Simulation summary

compound & system & method & remark & Ru 3d5/2 BE (vs. E$_{F}$, one-point calibration to experiment) [eV] & Ru 3d5/2 CLS relative to the substrate component [eV] & Ru 3d5/2 initial-state shift vs. the substrate line [eV] & final-state term of ΔE$_{B}$(Ru 3d5/2) relative to the substrate peak [eV] \\
\hline
adsorbate-free Ru(0001) & surface Ru atom (bonded to H and 9 Ru, and to C of the adsorbate; level with the adsorbate-free surface's top heavy atom; one of 3 alike) beside reacted (benzene)(1,3-cyclohexadiene)ruthenium (split into C12H13Ru (on Ru) and H (on Ru)), coverage = 0.99/nm2 & r2SCAN ΔSCF on r2SCAN+rVV10 geometries & its lab check passed, but had no case like this; other products may be lower & 279.76 & -0.24 & -0.21 & -0.03 \\